First-principles data

Within HSE, ordered Hf0.5Zr0.5Mo2 (space group F-43m, No. 216) is found to have a density of states N(E) averaged over approximately E_F ± 0.4 eV of 0.433 states/eV per atom and a highest phonon frequency at q = 0 for the cell used in the calculation of 331.1 cm⁻¹.
antiperovskite CNi3Zn was studied in DFT-LDA, where its density of states N(E) averaged over approximately E_F ± 0.4 eV equals 0.701 states/eV per atom.